According to RPBE//rev-vdW-DF2, the (201) surface of TiSi (Pnma, #62) (outer planes as cut: Si/Si/TiSi/Ti at depths of 0.0/0.3/0.9/1.5 Å, axes: 6.5 × 3.6 × 5.0 Å) (remark: not checked against measurements) has a work function of 4.4 eV.
At the r²SCAN level, an In atom (neighbours O at 2.07, 2.08, 2.18, 2.27 and 2.29 Å; nearest metal In at 3.12 Å; 4.51 Å from the defect) at an O vacancy (charge +1; the missing O was bonded to 3 In; nearest metals In at 2.0 Å, In at 2.1 Å, In at 2.5 Å, Zn at 3.4 Å and Ga at 3.5 Å) in amorphous InGaZnO_x (In/Ga/Zn molar ratio 2/3/1) (remark: not checked against measurements; a learned potential made the glass; this method's Ga and In couplings were 30 to 70% too small in two measured radicals; the isotropic part lacks core polarization; this form is never the stable one in HSE06) shows an isotropic ¹¹⁵In hyperfine coupling of 164 MHz, a principal ¹¹⁵In hyperfine value (smallest in size) of 162 MHz, a principal ¹¹⁵In hyperfine value (middle in size) of 163 MHz and a principal ¹¹⁵In hyperfine value (largest in size) of 167 MHz.